According to GGA-PBEsol, InSbO3 (space group R3m, no. 160) has an average electron effective mass of 0.44 m0.
According to GGA-PBEsol, SnZr2GeO8 (space group Cmmm, no. 65) has an average electron effective mass of 0.37 m0.
At the DFT-LDA level, PbZn3Se2Te2 (space group R3m) (remark: doubtful) shows an average electron effective mass of 0.49 m0.
According to r2SCAN+D3(BJ)-ATM, Ga4Ca2SO7 (space group R3m, no. 160) has an average electron effective mass of 0.30 m0.
At the PBEsol+D3(BJ) level, Ca2C3 (space group Pnnm) shows an average electron effective mass of 0.68 m0.
At the r²SCAN level, CsBrF2 (space group P63/mmc, no. 194) shows an average electron effective mass of 1.26 m0.
At the SOGGA level, Zn2SiO4 (space group P-3m1) shows an average electron effective mass of 0.31 m0.
At the r2SCAN+D3(BJ) level, Au4Se4Br3Cl (space group P1, no. 1) shows an average electron effective mass of 0.30 m0.
According to r²SCAN, Cd5SSe3Te (space group Imm2) has an average electron effective mass of 0.10 m0.
According to GGA-PBEsol, Cs3FBr2 (space group P-3m1) has an average electron effective mass of 0.37 m0.
According to TM, BaPbNb2N2O4 (space group I4mm) (remark: doubtful) has an average electron effective mass of 0.55 m0.
According to EV93, TiLa2CaO6 (space group R3, no. 146) (remark: doubtful) has an average electron effective mass of 3.34 m0.
At the r2SCAN+D3(BJ) level, BiAsSe3 (space group R3m) shows an average electron effective mass of 0.22 m0.
At the GGA-PBEsol level, GaLuAg2Se2Te2 (space group C2, no. 5) shows an average electron effective mass of 0.17 m0.
At the r2SCAN+D3(BJ) level, Cu2Rb2TeSe (space group Amm2, no. 38) shows an average electron effective mass of 0.34 m0.
At the MS0 level, Ag2ZrF6 (space group P-31m) shows an average electron effective mass of 0.64 m0.
According to TASK, MgBa3O4 (space group Pm-3m, no. 221) has an average electron effective mass of 0.37 m0.
At the DFT-LDA level, SnZr2Pb3O9 (space group P3m1, no. 156) shows an average electron effective mass of 0.37 m0.
At the AM05 level, RbZnSbCl6 (space group P312) shows an average electron effective mass of 1.24 m0.
At the r²SCAN level, ZnMg2C3N6 (space group C2/m, no. 12) shows an average electron effective mass of 0.95 m0.
At the TASK level, IrLiO2 (space group P-3m1, no. 164) shows an average electron effective mass of 0.97 m0.
According to AM05, Mg3HgO4 (space group P-6m2) has an average electron effective mass of 0.17 m0.
According to HSE, Zn3CdS2Se2 (space group Amm2, no. 38) has an average electron effective mass of 0.16 m0.
According to r²SCAN, Rb3K3Te2F2 (space group Fmmm) has an average electron effective mass of 0.29 m0.
According to OFR2, NaBaN (space group I4mm, no. 107) has an average electron effective mass of 0.19 m0.
According to GGA-PBEsol, ZnK2MgH6 (space group Fm-3m, no. 225) (remark: doubtful: the gap is so narrow that the bands may be inverted) has an average electron effective mass of 0.28 m0.
At the GGA-PBEsol level, Zn3HgCdS5 (space group R3m, no. 160) shows an average electron effective mass of 0.12 m0.
According to GGA-PBEsol, CaLaAgTe3 (space group P21/m) has an average electron effective mass of 0.38 m0.
At the WC level, CsLuTe2 (space group R-3m) shows an average electron effective mass of 0.42 m0.
At the r²SCAN level, Li6KAsO6 (space group R-3m, no. 166) shows an average electron effective mass of 0.52 m0.
According to r2SCAN+rVV10, InCrBi2O6 (space group R3, no. 146) has an average electron effective mass of 0.60 m0.
According to GLLB-SC, Ca2SrNAs (space group P4/mmm, no. 123) has an average electron effective mass of 0.24 m0.